DFT results

| Crystal | Symmetry | System | Theory | Remark | Result |
|---|---|---|---|---|---|
| Ti3VC2P2 | P3m1 | neutral P-on-C antisite (next to 3 Ti and 3 V), 32-atom cell | r2SCAN | - | mean outward shift of the defect site's first shell of neighbours 0.157 Å; largest shift of a host atom 0.228 Å |
| Au₆AgSn₈ | R3̄ | (0001) slab, 12.5 Å film | r2SCAN | - | surface energy 0.32 J/m2 |
| 4H-elemental silver | - | (112̄0) slab, 7.2 Å film | HSE06 | doubtful | density of states within about 0.2 eV of the Fermi level 0.158 states/eV per atom |
| Ca₃Ni₂Ga₃ | P1̄ | - | HSE06 | - | density of states within about 0.4 eV of the Fermi level 0.391 states/eV per atom |
| MgAl₂GeO₆ | C2/c | (110) slab, 12.5 Å film | MACE-MPA-0 (machine-learned potential) | - | surface energy 0.85 J/m2 |
| CoNi₂Sn₄ | R3̄m | - | PBEsol+DMFT | - | largest lasting moment of a d shell in the paramagnet 0.212 μB; largest instantaneous moment of a d shell 1.383 μB |
| WMo₂VTe₈ | P1 | neutral Te_Mo (site 2 of 2), 24-atom cell | v2-sregTM | - | density of states within about 0.4 eV of the Fermi level 0.282 states/eV per atom; spin polarisation near the Fermi level 5.04 %; net spin moment of the cell 1.834 μB; largest spin moment on one atom 1.358 μB |
| CaBiS2Br | C2/m | - | r2SCAN | - | volume 27.6 Å³/atom |